Calculated properties

crystal  symmetry  system  method  remark  result
YPb3 intermetallic  Pm-3m  same cell size and shape as CaPb3  PBE  doubtful: the k-mesh, or the interpolation on it, may be too coarse  density of states within about 0.2 eV of the Fermi level 0.548 states/eV per atom; mean Fermi velocity 5.871 10⁵ m/s
TiSnS2Se2  -  atomically thin sheet  LDA  doubtful  work function 6.02 eV
NbW3S4Se4  Pm  +1.5% axial strain in the [010] direction  GFN1-xTB (tight binding)  -  volume 17.7 Å³/atom
indium gallium telluride InGaTe2  P-6m2  (0001) plane strained biaxially by +0.8%  PET-OMAD-S+D3(BJ) (machine-learned potential)  -  energy relative to the unstrained cell 0.953 meV/atom; mean in-plane stress, positive in tension 0.611 GPa